First-principles data

Formula, Space group, Method, Elastic Debye temperature [K]
ordered Rb0.4Li0.6I, C2/m, PET-MAD-S 1.6 (machine-learned potential), 134.5
TaNbFe, Imma, HISS, 344.8
magnesium niobate, C2/m, PBEsol, 460.8
RbAuS, Cmcm, r2SCAN, 125.3